Simulation summary

formula	symmetry	functional	result
LaNi	Cmcm	r2SCAN	density of states within about 0.2 eV of the Fermi level 0.824 states/eV per atom; mean Fermi velocity 3.999 10⁵ m/s
orthorhombic Al3Rh4Sc	Pmmm	r2SCAN	density of states within about 0.2 eV of the Fermi level 0.265 states/eV per atom